First-principles data

| formula | space group | theory | formation energy [eV/atom] |
|---|---|---|---|
| PbMg4TeS2Se2 | Cm | PET-OMAD-S (machine-learned potential) | -1.07 |